formula	space group	case	functional	remark	result
rhombohedral YGeTe3	R-3	-	HSE06 hybrid DFT	-	calculated minimum direct band gap 1.62 eV
tetragonal Er5P4S	I4/m	-	r2SCAN meta-GGA	-	ρ 7.61 g/cc; decomposition energy (negative if stable) -1 meV per atom; total DOS at the Fermi energy 0.17 per eV per atom
orthorhombic Y3ThAs4	Cmmm	-	r2SCAN meta-GGA	-	magnetization M 0.00 μB/atom
tetragonal Ca2PdGa7	P-4m2	-	GGA-PBEsol	-	calculated bandgap energy 0.00 eV
tetragonal YbSe2	P4/nmm	-	r2SCAN meta-GGA	-	mean atomic volume 22.7 Å^3/atom
trigonal Ra5Ta4O15	P-3m1	-	HSE06 hybrid DFT	-	formation energy -3.02 eV per atom
perovskite MnVO3	-	-	r2SCAN+U	-	mean atomic volume 10.0 Å^3/atom
tetragonal ZnBeTe2	P-4m2	-	r2SCANh	-	calculated bandgap energy 2.58 eV
B2 ScIr	-	-	r2SCAN, from the Fermi surface	-	⟨ħω_p⟩ 3.57 eV
orthorhombic BiO(IO3)	Pca2_1	-	an optimally tuned hybrid (PBE-based)	-	tuned SR EXX fraction 23.6 %; spread of the WF selected for tuning 0.97 Å²
cubic Cu2TiAl	Fm-3m	-	r2SCAN meta-GGA	-	ρ 6.27 g/cc; decomposition energy (negative if stable) -21 meV per atom; cohesive energy Ec 4.35 eV per atom; total DOS at the Fermi energy 0.40 per eV per atom
orthorhombic Zn2TaN3	Cmc2_1	element: N, site: N1	the Bethe-Salpeter equation for an X-ray absorption spectrum (on r2SCAN's bands)	at one of N's 2 sites	BSE absorption cross-section at the first N K-edge peak 2.67 Mb
rhombohedral Mg2Sc3CrS8	R-3m	temperature: 300	GGA-PBEsol	without scattering by spins	maximum directional κ_lat at T = 300 K from the phonon BTE with PBEsol force constants 8.63 W m-1 K-1; orientation-averaged κph at 300 K with all elements monoisotopic, from PBEsol Boltzmann transport 8.48 W m-1 K-1; a-axis lattice thermal conductivity at 300 K (BTE, PBEsol) 8.63 W m-1 K-1; BTE-calculated LTC parallel to the b axis at 300 K using the PBEsol functional 8.63 W m-1 K-1; phonon contribution to the thermal conductivity along c at 300 K (Peierls–Boltzmann equation, GGA-PBEsol) 8.08 W m-1 K-1
BeAl2S4	I-42m	-	r2SCAN+rVV10	-	mean atomic volume 19.0 Å^3/atom
hexagonal CaCu3Ga2	P6/mmm	(21-32) surface	r2SCAN meta-GGA	-	E_surf 1.14 J m-2
monoclinic Hf2TiO6	C2/c	-	r2SCAN meta-GGA	-	formation energy -3.60 eV per atom
aluminate sodalite Ca4Al6O12S	-	-	HSE06 hybrid DFT	-	calculated minimum direct band gap 4.99 eV
orthorhombic Tl3F5	Pnma	-	r2SCAN0	-	optical dielectric constant 3.17; min. optical phonon freq. (Γ point) 13 1/cm; ω_max(Γ) with LO–TO splitting 452 1/cm
triclinic MnGa2	P-1	-	r2SCAN meta-GGA	-	magnetization M 0.00 μB/atom
triclinic Cu4Mo5O17	P-1	-	r2SCAN+U	-	r2SCAN+U Boltzmann-transport lattice thermal conductivity κl along the highest-κ direction at 300 K 1.33 W m-1 K-1; phonon mean free path at 50% cumulative lattice thermal conductivity at 300 K (BTE, r2SCAN+U) 22.7 nm; 4-phonon to total scattering rate ratio τ_4ph⁻¹/τ_tot⁻¹ for heat-carrying modes (phonon BTE, r2SCAN+U, 300 K) 15.2 %
Cu2NiO3	Pmmn	-	r2SCAN+U	-	magnetization M 0.00 μB/atom
orthorhombic CaTiO3	Pnma	-	HSE06 hybrid DFT	-	frequency of the highest optical mode at Γ calculated with the HSE06 hybrid functional, neglecting LO–TO splitting 834 1/cm
orthorhombic Ag2HgSiO4	Fmm2	-	r2SCAN+rVV10	-	formation energy -1.25 eV per atom
cubic BiCu7O12	Im-3	-	r2SCAN+U	-	ρ 7.27 g/cc; decomposition energy (negative if stable) 115 meV per atom
trigonal PdAs2O6	P-31m	(10-11) surface	r2SCAN meta-GGA	-	E_surf 1.08 J m-2
hexagonal Hf3Zr	P6_3/mmc	(0001) surface	r2SCAN meta-GGA	-	E_surf 1.90 J m-2
trigonal CaMn2As2	P-3m1	-	r2SCAN meta-GGA	without scattering by spins	r2SCAN-BTE κl ∥ a at 300 K 7.79 W m-1 K-1; lattice thermal conductivity along the b axis at 300 K (BTE, r2SCAN) 7.79 W m-1 K-1; lattice thermal conductivity along the c axis at 300 K (BTE, r2SCAN) 5.41 W m-1 K-1; r2SCAN-BTE orientationally averaged lattice thermal conductivity at 300 K in the isotopically pure limit 7.03 W m-1 K-1; phonon thermal conductivity κph in the direction where it is highest, from the Boltzmann equation with r2SCAN at 300 K 7.79 W m-1 K-1
zircon-type NdVO4	-	-	r2SCAN meta-GGA	-	phonon thermal conductivity κph in the direction where it is highest, from the Boltzmann equation with r2SCAN at 300 K 11.03 W m-1 K-1; r2SCAN isotope effect P = (κ_pure − κ_nat)/κ_nat on the lattice thermal conductivity at 300 K 0.72 %
triclinic BiNiO(AsO4)	P-1	-	r2SCAN meta-GGA	-	highest magnetic moment on any atom 1.66 μ_B; spontaneous magnetization 0.00 T; energy by which FM order is favored over the best competing order -7 meV per magnetic atom
monoclinic Sc5TeSe5	C2/m	-	r2SCAN meta-GGA	-	mean atomic volume 22.9 Å^3/atom
olivine-type CaCoGeO4	-	-	Boltzmann equation in r2SCAN+U	without scattering by spins	r2SCAN+U Boltzmann-transport phonon thermal conductivity anisotropy factor (highest/lowest direction) at T = 300 K 1.78; smallest principal value of the lattice thermal conductivity tensor at 300 K from the Boltzmann transport equation with r²SCAN+U 4.30 W m-1 K-1; r2SCAN+U direction-averaged lattice thermal conductivity κL at 300 K 6.13 W m-1 K-1
cubic V3Al2O	P4_132	temperature: 300	GGA-PBEsol	-	PBEsol-BTE ratio of four-phonon to total scattering for heat-transporting modes at T = 300 K 18.0 %; phonon mean free path at 50% cumulative lattice thermal conductivity at 300 K (BTE, PBEsol) 12.8 nm